DFT results

* Si-terminated fluorite CoSi2(111) / C11b MoSi2(110) junction, bottom layer first, 4 lower to 3 upper surface cells, strain at most 2.2%, close-packed rows parallel: r²SCAN (remark: this method missed its lab check; an idealized interface; a lower structure may exist) work of adhesion (between the lower CoSi2 and the upper MoSi2) 2.40 J/m²
* fcc Ir(111) / Mo-terminated A15 Mo3Al(001) junction, stack given from the bottom upwards, 15:4 matched surface cells, coherency strain up to 1.5%, azimuthal misorientation 14° between successive crystals' close-packed rows: GGA-PBEsol (remark: the same calculation in r2SCAN missed its lab check; an idealized interface) work of adhesion (between the lower Ir and the upper Mo3Al) 5.49 J/m²
* C11b MoSi2(110) / Si-terminated fluorite NiSi2(111) junction, bottom layer first, 3 lower to 4 upper surface cells, strain at most 1.5%, close-packed rows parallel: GGA-PBEsol (remark: the same calculation in r2SCAN missed its lab check; an idealized interface; a lower structure may exist) work of adhesion (between the lower MoSi2 and the upper NiSi2) 2.39 J/m²
* Rh2Si-terminated MnP-type RhSi(101) / 4 atomic planes of hcp Ru(0001) / Rh2Si-terminated MnP-type RhSi(101) junction, listed from the bottom up, matched at 3:12:3 surface cells, strained by up to 2.8%, close-packed rows parallel, the two leads twinned: GGA-PBEsol (remark: the same calculation in r2SCAN missed its lab check; an idealized interface) work of adhesion (between the Ru and the upper RhSi) 4.00 J/m²
* interface between Ti-terminated rocksalt TiN(111) and fcc Rh(111), stack given from the bottom upwards, 7:9 matched surface cells, coherency strain up to 0.9%, azimuthal misorientation 19° between successive crystals' close-packed rows: RPBE (remark: the same calculation in r2SCAN missed its lab check; an idealized interface) work of adhesion (between the lower TiN and the upper Rh) 4.73 J/m²
* the coincidence interface of Si-terminated CoSi2(111) with Si-terminated 3C-SiC(111), matched at 9:13 surface cells, rotated by 13.9°, SiC strained by 1.5% and 1.5%: RPBE (remark: the same calculation in r2SCAN missed its lab check; an idealized interface; its electronic or magnetic state is unsure) work of adhesion 2.56 J/m²
* the coincidence interface of Ir(111) with O-terminated α-quartz SiO2(0001), matched at 13:4 surface cells, rotated by 13.9°, SiO2 strained by -0.4% and -0.4%: r2SCAN+rVV10 (remark: the same calculation in r2SCAN missed its lab check; an idealized interface; the partner has distorted; the bare oxygen-rich face may have a lower form) work of adhesion 3.92 J/m²
* interface between Ti-terminated rocksalt TiN(111) and fcc Al(111), listed bottom to top, strain ≤ 3%, close-packed rows parallel: GGA-PBEsol (remark: the same calculation in r2SCAN missed its lab check; an idealized interface) work of adhesion (between the lower TiN and the upper Al) 4.29 J/m²
* fcc Cu(111) / Si-terminated fluorite CoSi2(111) junction, bottom layer first, 9 lower to 4 upper surface cells, strain at most 0.5%, close-packed rows parallel: RPBE (remark: the same calculation in r2SCAN missed its lab check; an idealized interface) work of adhesion (between the lower Cu and the upper CoSi2) 1.95 J/m²
* Cu (fcc)/VSi2 (C40) interface in the (111)/(0001) orientation, bottom layer first, 3 lower to 1 upper surface cells, strain at most 1.7%, close-packed rows parallel: RPBE (remark: the same calculation in r2SCAN missed its lab check; an idealized interface) work of adhesion (between the lower Cu and the upper VSi2) 2.16 J/m²
* C11b MoSi2(110) / one sheet of graphene / C11b MoSi2(110) junction, listed from the bottom up, matched at 4:13:4 surface cells, strained by up to 1.1%, each crystal's close-packed rows turned from the last one's by 16° then 16°, taking the sheet's zigzag rows: vdW-DF-cx (remark: the same calculation in r2SCAN missed its lab check; an idealized interface) work of adhesion (between the graphene and the upper MoSi2) 0.55 J/m²
* coincidence interface of RuAl(110) with Ti-terminated TiN(111), 13:21 lattice match, 11.3° rotation, strains of 1.7% and -1.2% in TiN: RPBE (remark: the same calculation in r2SCAN missed its lab check; an idealized interface) work of adhesion 4.02 J/m²